formula	case	method	remark	quadrupole coupling C_Q of ¹⁷O [MHz]
amorphous InGaZnO4	O atom (bonded to 2 Ga and 1 Zn; 3.30 Å from the defect) at interstitial H (charge +1; as a hydroxyl; nearest metals Zn at 2.2 Å, Zn at 2.4 Å, In at 2.5 Å, Ga at 2.7 Å and Ga at 2.8 Å)	LAK on r2SCAN geometries	such values missed their lab check; a learned potential made the glass	6.01